Simulation summary

## Si(110), with one H on each top Si atom, after adsorbing 4.8 HCl per nm², removal of one surface atom as SiCl2(g), 1.25 nm² cell
RPBE//r2SCAN+rVV10 results
remark: not checked against measurements; a rebuilt layer, which a real surface needn't reach; an upper bound
E_removal (easiest site found, any ligands from the surface): 0.68 eV